Simulation summary

| formula | space group | theory | result |
|---|---|---|---|
| manganese carbide Mn4C5 | I4/m | DFT-LDA | density of states within about 0.2 eV of the Fermi level 0.932 states/eV per atom; spin polarisation near the Fermi level -22.66 %; largest spin moment on one atom 1.032 μB |
| PbCd5Te6 | R3 | HSE06 hybrid DFT | calculated band gap 1.10 eV |
| magnesium zirconium silicide MgZr2Si | P4/mmm | r2SCAN meta-GGA | volume 19.3 Å³/atom |
| Ti2Pt2Ag2InAl | P-4m2 | DFT (PBEsol) | formation energy -0.52 eV/atom |